Computed values

[PBEsol] orthorhombic Ag3Se4Te (space group Cmmm, no. 65), +0.5% uniaxial strain along [001] (remark: doubtful): density of states within about 0.4 eV of the Fermi level = 0.431 states/eV per atom
[PET-MAD-S 1.6 (machine-learned potential)] rhombohedral F6PdSn (space group R-3m, no. 166): energy of formation = -1.82 eV/atom
[MACE-MPA-0 (machine-learned potential)] tetragonal Al3Zr5 (space group I4/mcm, no. 140), -0.75% uniaxial strain along [001]: volume = 20.5 Å³/atom
[r²SCAN] U3O8 (space group P-62m) (remark: doubtful): lowest optical phonon at the zone centre (negative if imaginary) = 75.80 cm⁻¹
[LDA] monoclinic GeO6Pd2 (space group C2/m, no. 12) (remark: doubtful: it includes the strain energy of another functional's geometry): energy of formation = -1.11 eV/atom
[SevenNet-l3i5+D3(BJ) (machine-learned potential)] triclinic AlCl5H2 (space group P1, no. 1): bulk modulus = 6 GPa
[vdW-DF-C09] Hf5Fe (space group C2/m) (remark: doubtful: it includes the strain energy of another functional's geometry): energy of formation = -0.05 eV/atom
[r2SCAN+D3(BJ)] AgSb2F12 (space group P-1), +1.6% biaxial strain in the (001) plane, other dimensions held: energy relative to the unstrained cell = 0.871 meV/atom, mean in-plane stress, positive in tension = 0.652 GPa